{"compound": "ZnScY2 (110) surface", "space_group": "No. 99", "system": "9.7 Å thick film", "method": "HSE06", "remark": "doubtful: it includes the strain energy of another functional's geometry", "surface energy [J/m²]": 1.03}
{"compound": "Cu3AuPd2 (110) surface", "space_group": "No. 123", "system": "6.4 Å thick film", "method": "PET-OMAD-S (machine-learned potential)", "surface energy [J/m²]": 1.46}